HSE run on YFe2Ga2C in P4/mmm finished: volume = 13.3 Å³ per atom